Simulation summary

Within DFT (r2SCAN), lanthanum palladium scandium selenide (LaPdScSe3) (P21/m, No. 11) is found to have a shear modulus of 26.5 GPa, an elastic modulus (E) of 70.6 GPa, a Poisson's ratio of 0.33, a D_calc of 6.43 g cm⁻³, a bulk modulus B of 69.5 GPa and a Ranganathan–Ostoja-Starzewski anisotropy index of 2.1.

Zn2Cr5(PO4)6 (P-1, No. 2) was studied in r²SCAN+U, where its shear modulus equals 68.3 GPa, its elastic modulus (E) equals 177 GPa, its Poisson's ratio equals 0.30, its D_calc equals 3.95 g cm⁻³, its bulk modulus B equals 144 GPa and its Ranganathan–Ostoja-Starzewski anisotropy index equals 0.66.

Within DFT (r2SCAN), SrLaAuSi3 (Fmmm) is found to have a shear modulus of 56.0 GPa, an elastic modulus (E) of 137 GPa, a Poisson's ratio of 0.22, a D_calc of 6.14 g cm⁻³, a bulk modulus B of 80.5 GPa and a Ranganathan–Ostoja-Starzewski anisotropy index of 0.21.

Gd4Ga2O9 (P21/c) was studied in DFT (r2SCAN), where its shear modulus equals 60.7 GPa, its elastic modulus (E) equals 155 GPa, its Poisson's ratio equals 0.28, its D_calc equals 6.98 g cm⁻³, its bulk modulus B equals 117 GPa and its Ranganathan–Ostoja-Starzewski anisotropy index equals 0.05.

Within DFT (r2SCAN), the Ba-Sr-Ca compound Ba2Sr3Ca2 (C2/m, No. 12) is found to have a shear modulus of 7.3 GPa, an elastic modulus (E) of 18.2 GPa, a Poisson's ratio of 0.25, a D_calc of 2.66 g cm⁻³, a bulk modulus B of 11.9 GPa and a Ranganathan–Ostoja-Starzewski anisotropy index of 2.8.

scandium titanium nitride (Sc3TiN4) (Cmmm, No. 65) was studied in DFT (r2SCAN), where its shear modulus equals 183 GPa, its elastic modulus (E) equals 436 GPa, its Poisson's ratio equals 0.19, its D_calc equals 4.59 g cm⁻³, its bulk modulus B equals 234 GPa and its Ranganathan–Ostoja-Starzewski anisotropy index equals 0.00.

C9H14CdKN3O10 (P-1, No. 2) was studied in r²SCAN+rVV10, where its shear modulus equals 10.3 GPa, its elastic modulus (E) equals 27.6 GPa, its Poisson's ratio equals 0.33, its D_calc equals 2.21 g cm⁻³, its bulk modulus B equals 20.0 GPa and its Ranganathan–Ostoja-Starzewski anisotropy index equals 3.1.

Ca6PN2 (C2/m, No. 12) was studied in DFT (r2SCAN), where its shear modulus equals 29.7 GPa, its elastic modulus (E) equals 73.4 GPa, its Poisson's ratio equals 0.24, its D_calc equals 2.26 g cm⁻³, its bulk modulus B equals 46.1 GPa and its Ranganathan–Ostoja-Starzewski anisotropy index equals 0.80.

calcium hafnium titanium nitride (Ca2HfTiN4) (P2/m, No. 10) was studied in DFT (r2SCAN), where its shear modulus equals 142 GPa, its elastic modulus (E) equals 340 GPa, its Poisson's ratio equals 0.19, its D_calc equals 6.13 g cm⁻³, its bulk modulus B equals 186 GPa and its Ranganathan–Ostoja-Starzewski anisotropy index equals 0.04.

Sr2PtZn2 (C2/m) was studied in DFT (r2SCAN), where its shear modulus equals 16.2 GPa, its elastic modulus (E) equals 42.9 GPa, its Poisson's ratio equals 0.33, its D_calc equals 6.44 g cm⁻³, its bulk modulus B equals 40.4 GPa and its Ranganathan–Ostoja-Starzewski anisotropy index equals 0.62.

Sc6As2Te3S (C2/m) was studied in DFT (r2SCAN), where its shear modulus equals 51.8 GPa, its elastic modulus (E) equals 128 GPa, its Poisson's ratio equals 0.23, its D_calc equals 5.16 g cm⁻³, its bulk modulus B equals 79.8 GPa and its Ranganathan–Ostoja-Starzewski anisotropy index equals 0.50.

Within r²SCAN+rVV10, C16H14O2 (P21, No. 4) is found to have a shear modulus of 5.1 GPa, an elastic modulus (E) of 13.4 GPa, a Poisson's ratio of 0.31, a D_calc of 1.35 g cm⁻³, a bulk modulus B of 11.4 GPa and a Ranganathan–Ostoja-Starzewski anisotropy index of 1.6.

the Y-Mg-Ru compound Y2MgRu2 (Immm, No. 71) was studied in DFT (r2SCAN), where its shear modulus equals 34.6 GPa, its elastic modulus (E) equals 91.9 GPa, its Poisson's ratio equals 0.33, its D_calc equals 6.36 g cm⁻³, its bulk modulus B equals 88.1 GPa and its Ranganathan–Ostoja-Starzewski anisotropy index equals 0.27.

iron niobium selenide (FeNb2Se6) (C2/m, No. 12) was studied in r²SCAN+rVV10, where its shear modulus equals 18.5 GPa, its elastic modulus (E) equals 48.0 GPa, its Poisson's ratio equals 0.30, its D_calc equals 6.01 g cm⁻³, its bulk modulus B equals 32.2 GPa and its Ranganathan–Ostoja-Starzewski anisotropy index equals 5.8.

Within r²SCAN+rVV10, nickel platinum telluride (Ni2PtTe6) (C2/m, No. 12) is found to have a shear modulus of 30.5 GPa, an elastic modulus (E) of 77.4 GPa, a Poisson's ratio of 0.27, a D_calc of 8.49 g cm⁻³, a bulk modulus B of 48.5 GPa and a Ranganathan–Ostoja-Starzewski anisotropy index of 2.1.

lithium calcium gold nitride (LiCa2AuN2) (P42/mnm, No. 136) was studied in DFT (r2SCAN), where its shear modulus equals 45.3 GPa, its elastic modulus (E) equals 115 GPa, its Poisson's ratio equals 0.27, its D_calc equals 5.35 g cm⁻³, its bulk modulus B equals 79.1 GPa and its Ranganathan–Ostoja-Starzewski anisotropy index equals 0.93.

the La-Zn-In compound La4Zn3In (R-3m, No. 166) was studied in DFT (r2SCAN), where its shear modulus equals 21.9 GPa, its elastic modulus (E) equals 57.0 GPa, its Poisson's ratio equals 0.30, its D_calc equals 6.50 g cm⁻³, its bulk modulus B equals 47.6 GPa and its Ranganathan–Ostoja-Starzewski anisotropy index equals 1.2.

Within DFT (r2SCAN), the W-Mo compound WMo5 (Cmmm, No. 65) is found to have a shear modulus of 133 GPa, an elastic modulus (E) of 345 GPa, a Poisson's ratio of 0.30, a D_calc of 11.7 g cm⁻³, a bulk modulus B of 281 GPa and a Ranganathan–Ostoja-Starzewski anisotropy index of 0.19.

the Fe-Ni-Pt compound FeNi2Pt (P4/mmm, No. 123) was studied in DFT (r2SCAN), where its shear modulus equals 107 GPa, its elastic modulus (E) equals 276 GPa, its Poisson's ratio equals 0.29, its D_calc equals 12.5 g cm⁻³, its bulk modulus B equals 220 GPa and its Ranganathan–Ostoja-Starzewski anisotropy index equals 0.54.

Within DFT (r2SCAN), AcRhTeO6 (P312, No. 149) is found to have a shear modulus of 50.0 GPa, an elastic modulus (E) of 134 GPa, a Poisson's ratio of 0.34, a D_calc of 7.11 g cm⁻³, a bulk modulus B of 139 GPa and a Ranganathan–Ostoja-Starzewski anisotropy index of 0.91.

the Ba-Au-Sn compound BaAu3Sn4 (P4/mmm, No. 123) was studied in DFT (r2SCAN), where its shear modulus equals 18.9 GPa, its elastic modulus (E) equals 51.9 GPa, its Poisson's ratio equals 0.37, its D_calc equals 9.68 g cm⁻³, its bulk modulus B equals 69.2 GPa and its Ranganathan–Ostoja-Starzewski anisotropy index equals 0.77.

cesium cerium bromide (CsCe2Br7) (Pnma, No. 62) was studied in r²SCAN+U, where its shear modulus equals 5.5 GPa, its elastic modulus (E) equals 14.6 GPa, its Poisson's ratio equals 0.32, its D_calc equals 4.31 g cm⁻³, its bulk modulus B equals 10.5 GPa and its Ranganathan–Ostoja-Starzewski anisotropy index equals 4.6.

Within DFT (r2SCAN), Hf3Ni3As4 (I-43d) is found to have a shear modulus of 75.2 GPa, an elastic modulus (E) of 194 GPa, a Poisson's ratio of 0.29, a D_calc of 10.6 g cm⁻³, a bulk modulus B of 156 GPa and a Ranganathan–Ostoja-Starzewski anisotropy index of 0.07.

Within DFT (r2SCAN), tantalum osmium antimonide (TaOsSb) (F-43m, No. 216) is found to have a shear modulus of 83.8 GPa, an elastic modulus (E) of 221 GPa, a Poisson's ratio of 0.32, a D_calc of 13.8 g cm⁻³, a bulk modulus B of 206 GPa and a Ranganathan–Ostoja-Starzewski anisotropy index of 0.01.